Calculated properties

Au6ZnGa in C2/m was studied in GGA-PBEsol (remark: doubtful), where its density of electronic states g(E) within roughly 0.4 eV on either side of the Fermi level equals 0.268 states/eV per atom.
Within r2SCAN+SOC, Hg replacing Ga in Sr2RuGa6 in P-3 (1 of 18 replaced) is found to have a density of electronic states g(E) within roughly 0.4 eV on either side of the Fermi level of 0.423 states/eV per atom.
Within HSE06 hybrid DFT, Co2HfSi2 in Fmmm is found to have a density of electronic states g(E) within roughly 0.4 eV on either side of the Fermi level of 0.288 states/eV per atom.
Au2SeSO8 in P-4 was studied in BLYP (remark: doubtful: the average over energy may be far from the value at the Fermi level itself, and can even change the other way), where its density of electronic states g(E) within roughly 0.4 eV on either side of the Fermi level equals 0.435 states/eV per atom.